Task: estimate the RPBE on r2SCAN geometries result for a Mn-for-N substitution in Nb$_{4}$N$_{3}$ (niobium nitride) in I4/mmm (most stable of the symmetry-inequivalent sites) (remark: not checked against measurements).
Answer: solution energy (against bulk Mn and N2) 5.47 eV

Task: estimate the r2SCAN meta-GGA result for a Cu-for-Si substitution in TiSi (titanium silicide) in Pnma (remark: not checked against measurements).
Answer: solution energy (against bulk Cu and bulk Si) 1.28 eV

Task: estimate the r2SCAN meta-GGA result for a Zn-for-Ti substitution in Ti$_{2}$N (titanium nitride) in P4$_{2}$/mnm (chemical potentials bounded by the elemental phases or spontaneous vacancy formation, competing compounds not considered) (remark: not checked against measurements).
Answer: solution energy (Ti-rich, Zn from bulk Zn) 3.21 eV and solution energy (N-rich, Zn from bulk Zn) 1.01 eV

Q: What does RPBE on r2SCAN geometries give for a Re-for-Pd substitution in Pd$_{2}$Si (palladium silicide) in P$\bar{6}$2m (most stable of the symmetry-inequivalent sites) (remark: not checked against measurements)?
A: The solution energy (against bulk Re and bulk Pd) is 2.15 eV.

Task: estimate the r2SCAN meta-GGA result for interstitially incorporated Pt in amorphous TaC (largest-void insertion with ionic relaxation, mean of the per-site values) (remark: not checked against measurements; a learned potential made the glass; the glass settled further at some sites).
Answer: solution energy (against bulk Pt) -0.54 eV

Q: What does PBEsol on rescaled r2SCAN geometries give for O trapped at a vacancy of V in VC in Fm-3m (O next to 5 V, host C displaced off the lattice sites, including the vacancy's formation, O taken from H2O with release of H2, removed V referred to the pure element) (remark: not checked against measurements; run without spin, though r2SCAN would give the crystal moments)?
A: The solution energy (without zero-point energy) is 3.51 eV and the solution energy (with zero-point energy from r2SCAN) is 3.28 eV.

Task: estimate the r2SCAN meta-GGA result for an extra Re atom in amorphous Ni60Nb40 (relaxed from the largest voids, mean over sites) (remark: not checked against measurements; a learned potential made the glass).
Answer: solution energy (against bulk Re) 0.48 eV and solution energy at the easiest hop's saddle (against bulk Re) 2.18 eV

Task: estimate the PBEsol on rescaled r2SCAN geometries result for Cl bound to a monovacancy in Ag in Fm$\bar{3}$m (vacancy creation plus Cl insertion beside 12 Ag, HCl dissociating to supply Cl and give off H$_{2}$) (remark: not checked against measurements).
Answer: solution energy (without zero-point energy) 1.06 eV and solution energy (with zero-point energy from r2SCAN) 1.03 eV

Q: What does r2SCAN meta-GGA give for a Ge-for-N substitution in MoN (molybdenum nitride) in Pnma (remark: not checked against measurements; the perfect host can distort, which makes this less sure)?
A: The solution energy (against bulk Ge and N2) is 5.29 eV.

Task: estimate the r2SCAN+rVV10 on rescaled r2SCAN geometries result for S trapped at a vacancy of Zr in ZrN in Fm-3m (S next to 1 N, including the vacancy's formation, S taken from S2 gas, removed Zr referred to the pure element) (remark: not checked against measurements).
Answer: solution energy (without zero-point energy) 5.13 eV and solution energy (with zero-point energy from r2SCAN) 5.16 eV

Q: What does RPBE on r2SCAN geometries give for Na at an interstitial site in MoC (molybdenum carbide) in P$\bar{6}$m2 (remark: not checked against measurements)?
A: The solution energy (against bulk Na) is 10.69 eV.

Q: What does HSE06 on r2SCAN geometries give for an Sn atom dissolved interstitially in amorphous SiOCN with 11% H content (q = +2, midgap Fermi level, mean over the most stable site in each supercell) (remark: not checked against measurements; the glass is a bond-switching model)?
A: The solution energy (against a free Sn atom) is 0.06 eV.

Task: estimate the optB86b-vdW on r2SCAN geometries result for a Re-for-Ti substitution in TiB$_{2}$ (titanium boride) in P6/mmm (chemical potentials bounded by the elemental phases or spontaneous vacancy formation, competing compounds not considered) (remark: not checked against measurements; may not be converged with the cell's size).
Answer: solution energy (Ti-rich, Re from bulk Re) 3.17 eV and solution energy (B-rich, Re from bulk Re) -0.12 eV

Task: estimate the RPBE on r2SCAN geometries result for Cr at an interstitial site in IrSi (iridium silicide) in Pnma (remark: not checked against measurements).
Answer: solution energy (against bulk Cr) 1.73 eV

Q: What does RPBE on r2SCAN geometries give for a Co-for-Al substitution in Mo-Al compound Mo$_{3}$Al in Pm$\bar{3}$n (chemical potentials bounded by the elemental phases or spontaneous vacancy formation, competing compounds not considered) (remark: not checked against measurements)?
A: The solution energy (Mo-rich, Co from bulk Co) is 0.50 eV and the solution energy (Al-rich, Co from bulk Co) is 1.42 eV.

Task: estimate the rev-vdW-DF2 on r2SCAN+rVV10 geometries result for one He atom in a-GeSe$_{2}$ (energetically preferred site in one glass model, centered 3.54 Å from the nearest atom of the unperturbed network, closest approach He–Se at 3.54 Å) (remark: not checked against measurements; a learned potential made the glass).
Answer: solution energy (from the free gas, negative if bound) -0.05 eV